Calculated properties

r2SCAN meta-GGA run on GaIn3As3Sb (space group R3m, no. 160), neutral gallium vacancy (VGa), 32-atom simulation cell finished: theoretical energy gap between occupied and unoccupied states = 0.000 eV
HSE06 hybrid DFT run on ordered NbAs0.25P0.75 (space group Pm, no. 6), neutral phosphorus vacancy (VP) (site 3 of 6), 32-atom simulation cell finished: theoretical energy gap between occupied and unoccupied states = 0.000 eV
HSE06 hybrid DFT run on ordered Sn0.4375Ge0.375Si0.1875 (space group Pm, no. 6) finished: theoretical energy gap between occupied and unoccupied states = 0.000 eV
r2SCAN meta-GGA run on Y4Sb3Bi (space group Pm-3m, no. 221), neutral antimony-on-bismuth antisite (SbBi), 32-atom simulation cell finished: theoretical energy gap between occupied and unoccupied states = 0.000 eV
DFT (PBEsol) run on Ga3InAs3Sb (space group Pm, no. 6), neutral arsenic vacancy (VAs) (next to 3 Ga and 1 In), 32-atom simulation cell finished: theoretical energy gap between occupied and unoccupied states = 0.000 eV
TASK run on Mg2Ba2Sb2O (space group P6_3/mmc, no. 194), neutral oxygen vacancy (VO), 42-atom simulation cell finished: theoretical energy gap between occupied and unoccupied states = 0.997 eV
DFT-LDA run on Al3Sc4N7 (space group Cm, no. 8), neutral nitrogen vacancy (VN) (site 5 of 7), 42-atom simulation cell finished: theoretical energy gap between occupied and unoccupied states = 0.000 eV
HSE06 hybrid DFT run on In3PAsSb (space group Pm) finished: theoretical energy gap between occupied and unoccupied states = 0.163 eV